Computed values

r2SCAN meta-GGA predicts that Tl2MoO6 (space group C2/c, No. 15) has a formation energy of -1.35 eV/atom.